Calculated properties

Crystal  Symmetry  Theory  Largest single-site spin moment (m_max) [Bohr magnetons]
NaCoZr2F11  C2/m  DFT (PBE)  2.722